Calculated properties

1. wurtzite AlN (P63mc), As on N's site, charge +1, spin 1/2, about C3v symmetry, nucleus: Al with 4 N at 1.86 to 1.93 Å, 4.77 Å from the atom with the most spin, mean of 3 alike: r2SCAN on HSE06 geometries (remark: the isotropic part lacks core polarization) a$_{iso}$(²⁷Al) 6.09 MHz, ²⁷Al anisotropic hyperfine constant b (A∥ = a + 2b) 1.56 MHz
2. sapphire (Al$_{2}$O$_{3}$), magnesium incorporated on the aluminum sublattice, charge +1, spin 1, about C1 symmetry, nucleus: Al with 6 O at 1.82 to 1.98 Å, 1.87 Å from the atom with the most spin: PBEsol on HSE06 geometries (remark: the isotropic part lacks core polarization) a$_{iso}$(²⁷Al) -8.10 MHz, ²⁷Al anisotropic hyperfine constant b (A∥ = a + 2b) 0.23 MHz